{"formula": "ordered InP0.5As0.5", "sg": "P-4m2, tetragonal", "case": "V(As)[0], 32-atom cell, from the pure elements", "xc": "DFT (PBEsol)", "remark": "doubtful", "defect formation energy [eV]": 2.40}